Computed values

B2CSe [I-42d]
functional: MACE-MPA-0 (machine-learned potential)
bulk modulus: 202 GPa

ordered Sc0.375In0.375Ga0.25N [P2/m]
functional: r2SCAN meta-GGA
lattice constant a: 5.481 Å
lattice constant b: 6.374 Å
lattice constant c: 5.545 Å
density: 6.661 g/cm³
mean distance to the nearest neighbour: 2.212 Å
β of the conventional cell: 109.9 °

Ru2CuAl3 [P3m1], lattice fixed to that of Ag2CuAl3
functional: rMS-RPBEl
density of states within about 0.2 eV of the Fermi level: 0.656 states/eV per atom

ZrHfNbN3 [P3m1], -1.5% biaxial strain in the (0001) plane
functional: optPBE-vdW
density of states within about 0.2 eV of the Fermi level: 0.358 states/eV per atom
energy relative to the unstrained cell: 7.443 meV/atom
mean in-plane stress, positive in tension: -6.689 GPa